Calculated properties

| Crystal | Space group | Functional | Result |
|---|---|---|---|
| CuK2Br3 | Pnma | r2SCAN+rVV10 | volume per atom 28.9 Å3/atom |
| Ba2Mg(BO3)2 | R-3m | DD-r2SCANH with spin-orbit coupling | DD-r2SCANH minimum direct gap minus fundamental gap 0.00 eV |
| CuTeSe | Pmn2_1 | DFT-PBEsol | logarithmic average phonon frequency ω_log 9.1 meV; London penetration depth λ_L in the clean limit 55 nm; clean-limit coherence length 324 nm; relative spread of the superconducting gap Δ_k across the Fermi surface 52 %; λ⟨ω²⟩ 81 meV² |
| Al3AgY | I-4m2 | DFT-r2SCAN | volume per atom 19.6 Å3/atom |
| MoSi2-type PdZr2 | - | phonons alone in PBEsol, at 300 K | electron MFP at 300 K 7.5 nm |
| CaSiP2 | P2_12_12_1 | DFT-r2SCAN | r2SCAN full-QHA average linear CTE at 300 K 8.5 10⁻⁶/K; fraction of the positive contribution to thermal expansion canceled by modes with negative Grüneisen parameters at 300 K (r2SCAN) 4 %; coefficient of linear thermal expansion α along the lowest-expansion axis (300 K, r²SCAN) 7.6 10⁻⁶/K |
| β-divanadium pentoxide | P2_1/m | r2SCAN+rVV10 | worst-direction phonon thermal conductivity k_ph at 300 K (Boltzmann transport, r2SCAN) 2.19 W m-1 K-1; off-diagonal share of the lattice thermal conductivity at 300 K from r2SCAN Boltzmann transport 7 %; mean fractional phonon linewidth ⟨Γ/ω⟩ at T = 300 K from vdW-corrected r²SCAN 2.3 %; κ_L,max/κ_L,min (r2SCAN+vdW, 300 K) 5.3; mean free path above which phonons carry half of the heat at 300 K (Boltzmann transport, r²SCAN) 18.6 nm; isotropic average of the lattice thermal conductivity tensor at 300 K without isotopic disorder (phonon Boltzmann equation, r2SCAN meta-GGA) 6.87 W m-1 K-1 |
| ZrNaRbSe3 | C2/c | r2SCAN+rVV10 | volume per atom 30.1 Å3/atom |
| RbNaPdP2 | Cmcm | DFT-r2SCAN | volume per atom 23.9 Å3/atom |
| Os2TbSiC | Cmcm | PET-OMat, Reuss's bound at 300 K, on a structure that the potential relaxed and DFT didn't | Reuss-averaged bulk modulus B_R at 300 K (ML potential) 201.2 GPa |
| Cd2CuLuSe4 | Pnma | r2SCAN+rVV10 | ΔH_f -0.95 eV per atom |
| GaAg2BSe4 | Pc | r2SCAN, of the electrons alone, at long wavelengths | optical birefringence 0.083; refr. index 2.804 |
| Os3Pa | Pm-3m | DFT-PBEsol | volume per atom 16.4 Å3/atom |
| Cs2SnBi2 | Ibam | DFT-r2SCAN | ΔH_f -0.45 eV per atom |
| Tl5Pd3Na | P6/mmm | DFT-r2SCAN | lowest optic-mode frequency ω_opt,min 28 cm⁻¹; highest zone-centre vibrational wavenumber excluding the longitudinal-optical (LO) shift 197 cm⁻¹; frequency of Na vibrating in phase with its periodic images 80 cm⁻¹ |
| Rb2ZrS2Cl2 | I4/mmm | DFT-r2SCAN | magnetization M 0.00 μ_B/atom |
| MgPbAgF5 | Pm | DFT-r2SCAN | magnetization M 0.00 μ_B/atom |
| InHgMg2 | P4/mmm | DFT-r2SCAN | ρ(300 K) 6.1 μΩ-cm |
| TcW4Ti2 | I4/mmm | DFT-r2SCAN | ΔH_f -0.19 eV per atom |
| RhZrSi | P-62m | DFT-r2SCAN | ΔH_f -1.12 eV per atom |
| Tl2BrF | R-3m | rev-vdW-DF2 | calculated bandgap energy 1.55 eV |
| Sc3CS2 | P-3m1 | DFT-r2SCAN | magnetization M 0.00 μ_B/atom |
| Sn4In3P3Se4 | P1 | DFT-r2SCAN | volume per atom 26.9 Å3/atom |
| CdNa2SiSe4 | I-4 | r2SCAN+rVV10 | magnetization M 0.00 μ_B/atom |